Crystal & Case & Method & Remark & E$_{B}$(Zr 3d5/2) − E$_{B}$(substrate Zr 3d5/2) [eV] & Zr 3d5/2 CLS in the initial-state approximation, relative to the substrate peak [eV] & Screening component of the substrate-referenced zirconium 3d5/2 binding-energy shift [eV] \\
\hline
OH-terminated m-ZrO$_{2}$($\bar{1}$11) (4.5 bridging OH nm⁻²) & surface Zr atom (bonded to 6 O, and to Cl of the adsorbate; 1.3 Å below the adsorbate-free surface's top heavy atom) beside the adsorbed product of the step O-H* + AlMe2Cl → O-AlMeCl* + CH4, coverage 0.75 per nm² & r2SCAN ΔSCF on r2SCAN+rVV10 geometries & its lab check passed, but had no case like this; the product may have lower forms; less sure for a transition metal in a compound & 0.41 & 0.35 & 0.06 \\